Computed values

At the rVV10 level, hexagonal titanium disulphide (P6<sub>3</sub>mc, hexagonal) ((0001) plane strained biaxially by +1.6%) shows a calculated E<sub>g</sub> of 0.19 eV. In the lab, unstrained TiS2 (C6 (CdI2 type), P-3m1) shows an optical gap of 0.7 eV (298 K, near-stoichiometric, slightly Ti-rich).
According to HSE06, rhombohedral LaScP<sub>2</sub> (R-3m, rhombohedral) has a calculated E<sub>g</sub> of 0.00 eV.
According to r2SCAN+D3(BJ), monoclinic SnPtS<sub>2</sub>Te<sub>2</sub> (P2/m, monoclinic) (uniaxial strain ∥ [100]: -3.6%) (remark: doubtful: the gap is so narrow that the bands may be crossed or inverted) has a calculated E<sub>g</sub> of 0.07 eV.
At the r2SCAN+rVV10 level, rhombohedral CaCdBr<sub>2</sub> (R-3m, rhombohedral) shows a calculated E<sub>g</sub> of 1.49 eV.